Simulation summary

formula & space group & system & functional & remark & result & experimental value \\
\hline
tetragonal Sn2AuZr & P4/mmm & - & PET-MAD-S 1.6 (machine-learned potential) & without LO-TO splitting & ω_max(Γ) 206 1/cm & - \\
tetragonal RhCaGe3 & I4mm & - & PET-OMAD-S (machine-learned potential) & - & modulus of rigidity (Hill average) 20.37 GPa; Hill Young's modulus E_H 56.78 GPa; elastic stiffness coefficient c11 98.42 GPa; elastic stiffness coefficient c12 79.53 GPa; elastic stiffness coefficient c13 80.27 GPa; elastic stiffness coefficient c33 133.5 GPa & - \\
Sn3Ge2SiN8 & R3m & at 1.5 GPa & PBEsol & without LO-TO splitting & ω_max(Γ) 788 1/cm & - \\
TiNi2 & Cmcm & +2% uniaxial strain along [010], other dimensions held & r²SCAN+rVV10 & doubtful: the average over energy may be far from the value at the Fermi level itself, and can even change the other way & electronic density of states near the Fermi level (within about 0.2 eV) 0.861 states/eV per atom & - \\
trigonal Be6S5O & P31m & +1.6% biaxial strain in the (0001) plane & PBEsol & - & frequency of the lowest Γ-point optical mode (negative values denote imaginary frequencies) 171.2 1/cm; mean electronic dielectric constant ε_∞ 5.303; n_avg (long-wavelength limit, mean over directions) 2.303; birefringence Δn (n_e − n_o) 0.021 & - \\
Ca2Ga2O5 & Fmmm & - & LDA & - & theoretical energy band gap 2.43 eV & - \\
HfGeSe & P4/nmm & - & PET-OMAD-S (machine-learned potential) & - & K_0 113 GPa & - \\
rhombohedral Nb2ZrN3 & R32 & - & MACE-MPA-0 (machine-learned potential) & - & enthalpy of formation -1.30 eV/atom & - \\
In2Al3PAs4 & I-4m2 & at 4 GPa & r²SCAN & - & volumetric strain -4.933 % & - \\
Y2ZnAl3 & P63/mmc & - & HSE06 & - & frequency of the lowest Γ-point optical mode (negative values denote imaginary frequencies) 98.83 1/cm & - \\
tetragonal Cs2TeCl2Br4 & I4/mmm & - & HSE06 & - & average volume per atom 37.5 Å3/atom & - \\
rhombohedral Sr2SeTe & R-3m & - & r²SCAN & without LO-TO splitting & ω_max(Γ) 157 1/cm & - \\
trigonal In2LaNC2 & P-3m1 & - & HSE06 & - & electronic density of states near the Fermi level (within about 0.2 eV) 0.680 states/eV per atom & - \\
tetragonal Ca2KRbSb2 & P4mm & - & r²SCAN & - & frequency of the lowest Γ-point optical mode (negative values denote imaginary frequencies) 48.15 1/cm; lattice thermal conductivity (κ_xx + κ_yy + κ_zz)/3 at 300 K 1.101 W/m-K; phonon thermal conductivity perpendicular to the c-axis at 300 K 1.329 W/m-K; κ_L,c(300 K) 0.644 W/m-K; orientation-averaged phonon thermal conductivity at 300 K for isotopically pure material 1.116 W/m-K & - \\
orthorhombic Ga3InAs4 & Pmm2 & +0.5% biaxial strain in the (010) plane & LDA & doubtful: the gap is so narrow that the bands may be crossed or inverted & theoretical minimum direct band gap 0.084 eV & In0.25Ga0.75As (alloy, F-43m): band gap = 1.18 eV (film, strained on GaAs, optical measurement) \\
Mg3SeTe2 & I-4m2 & - & LDA & - & K_0 44 GPa & - \\